Simulation summary

adsorbate-free β-Si3N4(0001) surface, band of the rock of CH2 bonded to C and N (mixed with the rock of CH3 bonded to C; 3 modes per cell) at the reacting site after the step Hf(NEtMe)4 → Hf(NEtMe)3* + NEtMe*, supercell cross-section 1.5 nm² / PBEsol (remark: not checked against measurements; the product may have lower forms; rough, from few k-points) / infrared intensity (per cell, summed over both in-plane directions) 36 km/mol
bare Si(100), with buckled dimers (p(2×2)), C atom (bonded to H and 2 C; one of 2 alike) of intact adsorbed benzotriazole, coverage 0.85 per nm² / r2SCAN on r2SCAN+rVV10 geometries (remark: less sure, as electrons probably drifted into a level that the hole pulls down) / Bader charge of C (with the core hole, counting its charge) -1.23 e / adsorbate's gain of Bader electrons with the core hole (which overstates the charge transfer) 0.38
hydroxylated monoclinic ZrO2(-111) facet bearing 4.5 bridging OH groups per square nanometer, bis(tert-butylimido)bis(dimethylamido)molybdenum adsorbed, simulation cell cross-section 1.33 nm² / transition-state theory on HSE06-D3(BJ)//r2SCAN+rVV10 (remark: not checked against measurements; includes a rearrangement of the surface) / Arrhenius activation energy of molecular desorption (250 °C) 2.30 eV / log10 of the rate constant of molecular desorption in s⁻¹ (150 °C) -2.8 / log10 of the rate constant of molecular desorption in s⁻¹ (250 °C) 2.4 / log10 of the rate constant of molecular desorption in s⁻¹ (350 °C) 5.9 / log10 of the rate constant of molecular desorption in s⁻¹ (450 °C) 8.5
gas-phase abstraction Ni(acac)2 + CH3 → Ni(CH3C(O)CHC(CH2)O)(acac) + CH4, acac: acetylacetonate / ωB97M-V//ωB97X-D3(BJ) / Eckart tunneling factor at the highest transition state (100 °C) 7.5 / Eckart tunneling factor at the highest transition state (200 °C) 3.3 / Eckart tunneling factor at the highest transition state (300 °C) 2.2 / Eckart tunneling factor at the highest transition state (400 °C) 1.8
bare Ru(0001), Si atom (in C4H11OSi; bonded to O and 2 C, and to 2 Ru of the surface) of reacted SiMe3(OEt) (split into C4H11OSi (on Ru) and CH3 (on Ru)), coverage 0.99 per nm² / r2SCAN+rVV10 (remark: other products may be lower) / bond length Si-O 1.69 Å / shortest bond length Si-C 1.88 Å / longest bond length Si-C 1.91 Å / shortest bond length Si-Ru (to the surface) 2.40 Å / longest bond length Si-Ru (to the surface) 2.89 Å / height above the adsorbate-free surface's top heavy atom 2.3 Å
the reactant complex of the gas-phase reaction Hf(CH3O)(MeCp)2(CH3) + C6H5OH → Hf(OC6H5)(CH3O)(MeCp)(CH3) + MeCpH, singlet; second reactant: a molecular model of a phenolic hydroxyl; surface modeled: an oxidised carbon mask, or a resist; MeCpH: 1-methylcyclopentadiene / ωB97X-D3(BJ) / entropy at 298 K and 1 bar relative to the separated reactants -186.8 J/(mol K) / total Hirshfeld charge on the first reactant's atoms 0.08 e
amorphous In-Ga-Zn-O (In:Ga:Zn = 1:2:1), In atom (neighbours O at 2.06, 2.12, 2.15, 2.20 and 2.23 Å; nearest metal Ga at 2.99 Å; 4.3 Å from the defect) at an O vacancy (charge +1; the missing O was bonded to 2 In, 1 Ga and 1 Zn; nearest metals Zn at 2.1 Å, In at 2.2 Å, In at 2.3 Å, Ga at 2.5 Å and In at 3.3 Å) / HSE06 on r2SCAN geometries (remark: not checked against measurements; a learned potential made the glass; this method's Ga and In couplings were 30 to 70% too small in two measured radicals; the isotropic part lacks core polarization; this form is never the stable one in HSE06) / isotropic ¹¹⁵In hyperfine coupling 153 MHz / principal ¹¹⁵In hyperfine value (smallest in size) 151 MHz / principal ¹¹⁵In hyperfine value (middle in size) 152 MHz / principal ¹¹⁵In hyperfine value (largest in size) 157 MHz
O + Fe system (two neutral atoms in free space), lowest state found, E(AB) − E(A) − E(B) / scalar-relativistic CCSD(T) (remark: not checked against measurements) / interaction energy (0.4 Å apart) 848.8 eV / interaction energy (0.45 Å apart) 599.9 eV / interaction energy (0.5 Å apart) 419.8 eV / interaction energy (0.6 Å apart) 212.2 eV / interaction energy (0.7 Å apart) 112.5 eV / interaction energy (0.8 Å apart) 62.39 eV
an adatom of Au on free-standing monolayer PdS2 (pentagonal) / r2SCAN+rVV10 (remark: such values missed their lab check) / transition level above valence band (+1/0) -0.09 eV / transition level below conduction band (+1/0) 1.53 eV / transition level relative to the vacuum level (+1/0) -5.85 eV / transition level above valence band (0/-1) 1.05 eV / transition level below conduction band (0/-1) 0.39 eV / transition level relative to the vacuum level (0/-1) -4.70 eV
otherwise Cl-passivated Si(001)-2×1 surface, reaction C2H2(g) → C2H2* (addition to dangling bonds; one C atom bonds to each site) at the two atoms of one dimer (bare Ge and bare Ge), periodic surface cell, 2.36 nm² / transition-state theory on r2SCAN+rVV10 (remark: this method missed its lab check on barriers) / log10 of the rate of crossing the barrier in s⁻¹ (from the gas at 1 Torr, per free site, 1000 °C) 4.7 / log10 of the rate constant of crossing the barrier in s⁻¹ (from the adsorbed state, 400 °C) 10.8 / log10 of the rate constant of crossing the barrier in s⁻¹ (from the adsorbed state, 600 °C) 11.2 / log10 of the rate constant of crossing the barrier in s⁻¹ (from the adsorbed state, 800 °C) 11.4 / log10 of the rate constant of crossing the barrier in s⁻¹ (from the adsorbed state, 1000 °C) 11.5
α-quartz SiO2 (space group P3221), interstitial Be, in the lowest form on its migration path / r2SCAN (remark: not checked against measurements) / lowest principal value of the elastic dipole (positive if it expands the crystal) (charge +2, Fermi level at the valence band top) -1.2 eV / middle principal value of the elastic dipole (positive if it expands the crystal) (charge +2, Fermi level at the valence band top) -0.5 eV / highest principal value of the elastic dipole (positive if it expands the crystal) (charge +2, Fermi level at the valence band top) 0.4 eV
gas-phase electron-impact dissociative ionization HBr + e⁻ → Br⁺ + H + 2e⁻ / PBE0-D3(BJ)//ωB97X-D3(BJ) (remark: not checked against measurements) / thermochemical threshold energy at 0 K 15.37 eV
hydrogenated amorphous silicon carbonitride (SiCN:H) with 39% H (modelled as Si36N22C28H54), reaction Si-C + HBr → Si-Br + H-C of one molecule with one Si-C bond, at one 1.87 Å bond picked as typical, with the attacked Si bonded to 1 N and 3 C, and the leaving C to 2 H and 2 Si at angles of 105°, 113° and 117° to the bond / rev-vdW-DF2 on r2SCAN+rVV10 geometries (remark: the same calculation in r2SCAN+rVV10 missed its lab check on reaction energies; the glass is a bond-switching model) / reaction energy (from the free gas and the empty glass, negative if favourable) 0.33 eV
a-GaZnO (Ga:Zn = 5:1), O atom (bonded to 3 Ga; 3.05 Å from the defect) at interstitial H (charge +1; as a hydroxyl; nearest metals Zn at 2.4 Å, Ga at 2.6 Å, Ga at 2.6 Å, Zn at 2.8 Å and Zn at 2.8 Å) / LAK on r2SCAN geometries (remark: such values missed their lab check; a learned potential made the glass) / quadrupole coupling C_Q of ¹⁷O 5.60 MHz
product complex for the gas-phase ligand-exchange reaction HfF4 + TiCl4 → HfClF3 + TiCl3F, singlet spin state / r2SCAN-D4//ωB97X-D3(BJ) (remark: not checked against measurements) / enthalpy at 298 K relative to the separated reactants -58.3 kJ/mol
S + Zr system (two neutral atoms in free space), lowest state found, E(AB) − E(A) − E(B) / scalar-relativistic MP2 (remark: not checked against measurements) / interaction energy (0.2 Å apart) 11613.9 eV / interaction energy (0.25 Å apart) 7107.8 eV / interaction energy (0.3 Å apart) 4646.9 eV / interaction energy (0.35 Å apart) 3222.5 eV / interaction energy (0.4 Å apart) 2327.4 eV / interaction energy (0.45 Å apart) 1671.1 eV
triclinic Ge4Se3S (space group P-1), boron substitutional on germanium (B(Ge)), atomically ordered alloy, substitution at the 2i Wyckoff site, 3 neighbouring Se atoms, average site–Se distance 2.55 Å / r2SCAN+rVV10 / distance from the B atom to its nearest neighbour, Se (charge +1) 1.95 Å / displacement of the B atom from the lattice site (charge +1) 1.19 Å / distance from the B atom to its nearest neighbour, Se (charge -1) 2.07 Å / displacement of the B atom from the lattice site (charge -1) 0.59 Å
gaseous Ir(EtCp)(CO), name: carbonyl(ethylcyclopentadienyl)iridium / ωB97M-V without VV10//ωB97X-D3(BJ) (remark: not checked against measurements; a ground state's spin is unsure) / mean static electronic polarizability 19.6 Å³
Sn + La system (two neutral atoms in free space), lowest state found, E(AB) − E(A) − E(B) / scalar-relativistic CCSD(T) (remark: not checked against measurements) / interaction energy (0.45 Å apart) 5046.7 eV / interaction energy (0.5 Å apart) 3706.7 eV / interaction energy (0.6 Å apart) 2043.6 eV / interaction energy (0.7 Å apart) 1217.3 eV / interaction energy (0.8 Å apart) 768.3 eV / interaction energy (0.9 Å apart) 487.6 eV
bare wz-ZnO(10-10), reaction ZnCl2* + en(g) → ZnCl2(en)* (en = ethylenediamine) at a top Zn atom (originally bonded to 3 O), 1.34 nm^2 surface supercell / HSE06-D3(BJ)//r2SCAN+rVV10 (remark: not checked against measurements; a state may be metastable) / reaction energy of the ligand's uptake -2.09 eV
S + Ta system (two neutral atoms in free space), lowest state found, E(AB) − E(A) − E(B) / scalar-relativistic CCSD(T) (remark: not checked against measurements; lacks spin-orbit coupling, which matters here) / interaction energy (0.9 Å apart) 198.4 eV / interaction energy (1 Å apart) 124.5 eV / interaction energy (1.2 Å apart) 50.11 eV / interaction energy (1.3 Å apart) 31.40 eV / interaction energy (1.4 Å apart) 17.97 eV / interaction energy (1.5 Å apart) 9.026 eV
freestanding (001) film of orthorhombic TiO2 (brookite, space group Pbca) with a thickness of 6 cation layers, orientation given for a 9.2 × 5.4 × 5.1 Å bulk cell, each surface carrying 2 adsorbed HCl per 50 Å² / r2SCAN+rVV10 (remark: not checked against measurements; sensitive to the arrangement of H; the k-mesh can miss a band edge) / electron affinity (from the bulk band edge, mean of both faces) 5.44 eV
HI on tetragonal WSi2(112) with Si termination / rev-vdW-DF2 (remark: some starts fell apart, so it may be short-lived) / zero-point energy change on adsorption 0.02 eV / net Bader charge on the adsorbate -0.04 e / work function change on adsorption (one adsorbate per 1.24 nm²) -0.02 eV / highest harmonic wavenumber of the adsorbate 1732 cm-1
gas-phase reaction CH3NC(CH3)NCO → CH3NC(CH3)N + CO / optB88-vdW//PBE0-D3(BJ) (remark: not checked against measurements; a species has a lower, rearranged form) / reaction enthalpy at 298 K 331.2 kJ/mol
O_i in amorphous InGaZnO4, at a site where it rests at charge 0 as a peroxide ion, with O bonded to Ga at 1.96 Å, Zn at 2.07 Å, In at 2.38 Å, and O bonded to Ga at 2.05 Å, Ga at 2.12 Å, In at 2.38 Å / DD-PBE0 (remark: a learned potential made the glass; not checked against measurements, and a related check on crystals missed; a single hole may be bound too weakly; one site in one model; includes a lasting rearrangement of the glass) / transition level below conduction band (0/-1) 1.05 eV / transition level below conduction band (-1/-2) 1.97 eV / transition level above valence band (0/-1) 2.55 eV / transition level above valence band (-1/-2) 1.63 eV
gas-phase reaction SnCl4(AsH3) → SnCl4 + AsH3 / PBE0-D3(BJ) (remark: a ligand is only loosely held) / Sn-As distance to the leaving ligand in the reactant 3.695 Å / total Wiberg-Mayer bond order to the leaving ligand 0.06 / Bader charge on the leaving ligand in the reactant 0.03 e / electronic dissociation energy to unrelaxed fragments 17 kJ/mol
non-polar orthorhombic (Pbcn) HfO2 with V on 6.25% of the cation sites and N on 3.12% of the anion sites, stress-free, one quasi-random Hf30V2O62N2 cell / r2SCAN+rVV10 / effective coordination number of N 1.0 / mean bond length of N 1.662 Å
amorphous In-Ga-Zn-O (In:Ga:Zn = 2:1:1), Ga atom (neighbours O at 1.85, 1.87, 1.93, 1.97 and 2.02 Å; nearest metal Ga at 2.99 Å), pristine structure from quench run 2 / r2SCAN (remark: not checked against measurements; a learned potential made the glass) / initial-state Ga 1s binding-energy shift (relative to its element's mean in the defect-free film) -0.14 eV
Co adatom (single) on Co(0001), top layer Co_3Bi in composition / transition-state theory on RPBE (remark: not checked against measurements; the adatom is metastable, as it's lower once it enters or rearranges the surface; the added element's arrangement is assumed; the prefactor is assumed, and may be tenfold off) / rate per path of exchange with a surface atom (25 °C) 1200 s⁻¹ / rate per path of exchange with a surface atom (100 °C) 88000 s⁻¹ / rate per path of exchange with a surface atom (250 °C) 1.2e+07 s⁻¹ / rate per path of exchange with a surface atom (400 °C) 1.8e+08 s⁻¹
GaN, zinc substitutional on gallium (Zn(Ga)), 0 charge state, S = 1/2, symmetry close to Cs / PBEsol on HSE06 geometries / net spin on all the Ga atoms 0.01 electrons / net spin on all the N atoms 0.96 electrons / net spin on all the Zn atoms 0.03 electrons
oxygen vacancy in amorphous indium–gallium–zinc oxide (In:Ga:Zn atomic ratio 2:3:1), E_F = E_C, 32 sampled sites capable of trapping electrons / r2SCAN (remark: a learned potential made the glass; not checked against measurements) / share of sites whose stable charge is +2 78 % / share of sites whose stable charge is 0 22 %
AlCp adsorbed on Al/Rh-terminated RhAl(110) / rev-vdW-DF2 / shortest bond from adsorbate Al to surface Rh 2.47 Å / shortest bond from adsorbate Al to surface Al 2.92 Å / Al-C bond length within the adsorbate 2.25 Å / longest C-C bond length within the adsorbate 1.43 Å